DFT results

| formula | system | functional | remark | log10 of the uptake rate on W(110) over that on SiOCH (250 °C) | log10 of the uptake rate on W(110) over that on SiOCH (350 °C) |
|---|---|---|---|---|---|
| bare W(110) surface versus a methylated amorphous SiO2 surface used to model SiOCH, with 2.8 Si-CH3 and 1.4 OH per nm² | initial uptake of bis(ethylcyclopentadienyl)ruthenium after the inhibitor acetylacetone (enol) (100 Pa; a full layer wherever it stays), precursor at 10 Pa | transition-state theory on rev-vdW-DF2//r2SCAN+rVV10 (no better than guessing on published processes) | this method missed its lab check on sticking probabilities; first steps on ideal surfaces, not a film's selectivity; one patch of a glass that a learned potential made; the slab may have a lower form; this approach missed its lab check on selectivity; uptake on SiOCH may be too high; uptake on W(110) may be too high | 1.4 | 0.4 |